Calculated properties

Calculations on wurtzite GaN with Mg on 8.33% of the cation sites and Ge on 8.33% of the cation sites (stress-free, one quasi-random Ga40Mg4Ge4N48 cell, single domain) with r2SCAN meta-GGA (remark: the same calculation in r2SCAN+rVV10 missed its lab check) yield a piezoelectric strain constant d$_{33}$ of 2.7 pm/V, a piezoelectric strain constant d$_{31}$ of -1.4 pm/V, a piezoelectric strain constant d$_{15}$ of -3.1 pm/V and a d$_{33}$,f of a substrate-clamped film along the c axis of 2.03 pm/V. With HSE06 hybrid DFT, we obtain for Pca2_1 Hf$_{0.5}$Zr$_{0.5}$O$_2$:(La,Ge) with 6.25% La and 3.12% Ge on the cation sublattice and 1.56% charge-compensating V_O on the O sublattice (no applied stress, random alloy modelled by one Zr$_{15}$Hf$_{14}$La$_2$GeO$_{63}$ SQS, single-domain, axis convention: 1 the longest axis, 3 parallel to P on the fluorite-referenced branch) (remark: not checked against measurements) a piezoelectric strain constant d$_{33}$ of -1.3 pm/V, a piezoelectric strain constant d$_{31}$ of -4.6 pm/V, a piezoelectric strain constant d$_{32}$ of -1.5 pm/V, a piezoelectric strain constant d$_{15}$ of -3.0 pm/V, a piezoelectric strain constant d$_{24}$ of 8.3 pm/V and a d$_{33}$,f of a substrate-clamped film along the c axis of -3.05 pm/V. With GGA-PBEsol, we obtain for wurtzite AlN alloyed with B and Y at 4.17% and 4.17% of the cation sites, respectively (fully relaxed, single Al$_{44}$B$_2$Y$_2$N$_{48}$ SQS, single domain) (remark: the same calculation in r2SCAN+rVV10 missed its lab check) a piezoelectric strain constant d$_{33}$ of 6.7 pm/V, a piezoelectric strain constant d$_{31}$ of -2.8 pm/V, a piezoelectric strain constant d$_{15}$ of -3.5 pm/V and a d$_{33}$,f of a substrate-clamped film along the c axis of 4.80 pm/V. Calculations on cerium-doped ZrO$_2$ in the polar Pca2_1 phase, Ce on 3.12% of cation sites (no applied stress, random alloy modelled by one Zr$_{31}$CeO$_{64}$ SQS, single-domain, axis convention: 1 the longest axis, 3 parallel to P on the fluorite-referenced branch) with r2SCAN+rVV10 (remark: not checked against measurements) yield a piezoelectric strain constant d$_{33}$ of -2.9 pm/V, a piezoelectric strain constant d$_{31}$ of -2.3 pm/V, a piezoelectric strain constant d$_{32}$ of -3.1 pm/V, a piezoelectric strain constant d$_{15}$ of -2.7 pm/V, a piezoelectric strain constant d$_{24}$ of 8.4 pm/V and a d$_{33}$,f of a substrate-clamped film along the c axis of -4.69 pm/V. Calculations on silicon-doped Hf$_{0.5}$Zr$_{0.5}$O$_2$ in the polar Pca2_1 phase, Si on 3.12% of cation sites (no applied stress, random alloy modelled by one Zr$_{16}$Hf$_{15}$SiO$_{64}$ SQS, single-domain, axis convention: 1 the longest axis, 3 parallel to P on the fluorite-referenced branch) with DFT-LDA (remark: not checked against measurements) yield a piezoelectric strain constant d$_{33}$ of -2.6 pm/V, a piezoelectric strain constant d$_{31}$ of -1.1 pm/V, a piezoelectric strain constant d$_{32}$ of -2.4 pm/V, a piezoelectric strain constant d$_{15}$ of -1.3 pm/V, a piezoelectric strain constant d$_{24}$ of 8.7 pm/V and a d$_{33}$,f of a substrate-clamped film along the c axis of -3.88 pm/V. With r2SCAN meta-GGA, we obtain for wurtzite AlN with Hf on 4.17% of the cation sites and C on 4.17% of the anion sites (stress-free, one quasi-random Al46Hf2C2N46 cell, single domain) (remark: the same calculation in r2SCAN+rVV10 missed its lab check) a piezoelectric strain constant d$_{33}$ of 7.1 pm/V, a piezoelectric strain constant d$_{31}$ of -2.7 pm/V, a piezoelectric strain constant d$_{15}$ of -2.1 pm/V and a d$_{33}$,f of a substrate-clamped film along the c axis of 5.45 pm/V. Calculations on the wurtzite polymorph of Al$_{0.75}$Sc$_{0.25}$N with As substituting for 4.17 of every 100 anions (fully relaxed, single Al$_{36}$Sc$_{12}$N$_{46}$As$_2$ SQS, single domain) with r2SCAN meta-GGA (remark: the same calculation in r2SCAN+rVV10 missed its lab check) yield a piezoelectric strain constant d$_{33}$ of 10.6 pm/V, a piezoelectric strain constant d$_{31}$ of -4.0 pm/V, a piezoelectric strain constant d$_{15}$ of -2.4 pm/V and a d$_{33}$,f of a substrate-clamped film along the c axis of 7.18 pm/V. With HSE06 hybrid DFT, we obtain for wurtzite AlN alloyed with Mg and Ti at 8.33% and 8.33% of the cation sites, respectively (fully relaxed, single Al$_{40}$Mg$_4$Ti$_4$N$_{48}$ SQS, single domain) (remark: the same calculation in r2SCAN+rVV10 missed its lab check) a piezoelectric strain constant d$_{33}$ of 8.2 pm/V, a piezoelectric strain constant d$_{31}$ of -3.0 pm/V, a piezoelectric strain constant d$_{15}$ of -2.3 pm/V and a d$_{33}$,f of a substrate-clamped film along the c axis of 5.94 pm/V. Calculations on wurtzite Al0.83Sc0.17N with In on 2.08% of the cation sites (stress-free, one quasi-random Al39Sc8InN48 cell, single domain) with r2SCAN+rVV10 (remark: this method missed its lab check) yield a piezoelectric strain constant d$_{33}$ of 9.9 pm/V, a piezoelectric strain constant d$_{31}$ of -3.9 pm/V, a piezoelectric strain constant d$_{15}$ of -2.9 pm/V and a d$_{33}$,f of a substrate-clamped film along the c axis of 6.54 pm/V. With r2SCAN meta-GGA, we obtain for wurtzite AlN with Mg on 25% of the cation sites and W on 8.33% of the cation sites (stress-free, one quasi-random Al32Mg12W4N48 cell, single domain) (remark: the same calculation in r2SCAN+rVV10 missed its lab check) a piezoelectric strain constant d$_{33}$ of 10.0 pm/V, a piezoelectric strain constant d$_{31}$ of -3.7 pm/V, a piezoelectric strain constant d$_{15}$ of -2.8 pm/V and a d$_{33}$,f of a substrate-clamped film along the c axis of 7.03 pm/V. With r2SCAN+rVV10, we obtain for the polar Pca2₁ phase of Hf$_{0.5}$Zr$_{0.5}$O$_2$ with 18.8 cat.% Er and compensating vacancies on 4.69% of O sites (no applied stress, random alloy modelled by one Hf$_{13}$Zr$_{13}$Er$_6$O$_{61}$ SQS, single-domain, axis convention: 1 the longest axis, 3 parallel to P on the fluorite-referenced branch) (remark: not checked against measurements; the polar phase is strongly distorted; a more distorted form of the stress-free polar phase is lower; functionals disagree widely) a piezoelectric strain constant d$_{33}$ of -1.4 pm/V and a d$_{33}$,f of a substrate-clamped film along the c axis of -1.65 pm/V. With r2SCAN+rVV10, we obtain for the polar Pca2₁ phase of ZrO$_2$ with 6.25 cat.% In and compensating vacancies on 1.56% of O sites (no applied stress, random alloy modelled by one Zr$_{30}$In$_2$O$_{63}$ SQS, single-domain, axis convention: 1 the longest axis, 3 parallel to P on the fluorite-referenced branch) (remark: not checked against measurements) a piezoelectric strain constant d$_{33}$ of -2.0 pm/V, a piezoelectric strain constant d$_{31}$ of -2.2 pm/V, a piezoelectric strain constant d$_{32}$ of -2.7 pm/V, a piezoelectric strain constant d$_{15}$ of -1.9 pm/V, a piezoelectric strain constant d$_{24}$ of 8.6 pm/V and a d$_{33}$,f of a substrate-clamped film along the c axis of -3.60 pm/V. Calculations on wurtzite GaN alloyed with Mg and Sn at 8.33% and 8.33% of the cation sites, respectively (fully relaxed, single Ga$_{40}$Mg$_4$Sn$_4$N$_{48}$ SQS, single domain) with r2SCAN+rVV10 (remark: this method missed its lab check) yield a piezoelectric strain constant d$_{33}$ of 3.8 pm/V, a piezoelectric strain constant d$_{31}$ of -1.9 pm/V, a piezoelectric strain constant d$_{15}$ of -3.9 pm/V and a d$_{33}$,f of a substrate-clamped film along the c axis of 2.79 pm/V. With DFT-LDA, we obtain for polar orthorhombic (Pca21) Hf0.5Zr0.5O2 with Ho on 6.25% of the cation sites and compensating vacancies on 1.56% of the O sites (stress-free, one quasi-random Hf15Zr15Ho2O63 cell, single domain, axis 1 the long one and 3 along the polarization as counted from fluorite) (remark: not checked against measurements) a piezoelectric strain constant d$_{33}$ of -3.1 pm/V, a piezoelectric strain constant d$_{31}$ of -0.1 pm/V, a piezoelectric strain constant d$_{32}$ of -2.7 pm/V, a piezoelectric strain constant d$_{15}$ of -1.2 pm/V, a piezoelectric strain constant d$_{24}$ of 8.5 pm/V and a d$_{33}$,f of a substrate-clamped film along the c axis of -4.05 pm/V. With r2SCAN meta-GGA, we obtain for wurtzite GaN with Sc on 45.8% of the cation sites (stress-free, one quasi-random Ga26Sc22N48 cell, single domain) (remark: the same calculation in r2SCAN+rVV10 missed its lab check) a piezoelectric strain constant d$_{33}$ of 22.1 pm/V, a piezoelectric strain constant d$_{31}$ of -8.1 pm/V, a piezoelectric strain constant d$_{15}$ of -2.6 pm/V and a d$_{33}$,f of a substrate-clamped film along the c axis of 11.16 pm/V. With DFT-LDA, we obtain for wurtzite AlN with Zn on 8.33% of the cation sites and O on 8.33% of the anion sites (stress-free, one quasi-random Al44Zn4N44O4 cell, single domain) (remark: the same calculation in r2SCAN+rVV10 missed its lab check) a piezoelectric strain constant d$_{33}$ of 5.9 pm/V, a piezoelectric strain constant d$_{31}$ of -2.5 pm/V, a piezoelectric strain constant d$_{15}$ of -3.4 pm/V and a d$_{33}$,f of a substrate-clamped film along the c axis of 4.39 pm/V.